Calculated properties

monoclinic Ca₁₅NiIr₄O₂₄ in No. 3 was studied in r²SCAN+U, where its mean Bader effective charge QB of Ca equals 1.56 e, its mean Bader effective charge QB of Ni equals 1.22 e, its mean Bader effective charge QB of Ir equals 1.59 e and its mean Bader effective charge QB of O equals -1.29 e.